At the HSE06 on r2SCAN geometries level, GaAs:Hf (F-43m, [Hf] = 1.4×10²¹ cm⁻³, 6.25% of the Ga sublattice) (periodic charge-neutral doping, pristine r2SCAN lattice constants, SOC not included) (remark: not checked against measurements) shows a mean energy of the fifth-lowest majority-spin Hf d level in the conduction band (above the valence band edge) of 4.47 eV, a bottom of the fifth-lowest majority-spin Hf d level in the conduction band (above the valence band edge) of 4.22 eV, a top of the fifth-lowest majority-spin Hf d level in the conduction band (above the valence band edge) of 4.71 eV, a filling of the fifth-lowest majority-spin Hf d level in the conduction band of 0.0 % and a share on Hf of the fifth-lowest majority-spin Hf d level in the conduction band of 34 %.